{"formula": "the gas-phase dissociative ionization e⁻ + tBu-dad → (CH3)3CNCHCHNC(CH2)(CH3)2⁺ (rearranged) + H + 2 e⁻", "case": "parent molecule: 1,4-di-tert-butyl-1,4-diazabutadiene", "xc": "r²SCAN-D4//ωB97X-D3(BJ)", "thermodynamic threshold (T = 0 K) [eV]": 8.80}
{"formula": "the gas-phase ion-pair formation e⁻ + Hf(CF3)Cl3 → HfCl3⁺ + CF3⁻ + e⁻", "xc": "PBE0-D3(BJ)//ωB97X-D3(BJ)", "remark": "not checked against measurements", "thermodynamic threshold (T = 0 K) [eV]": 9.26}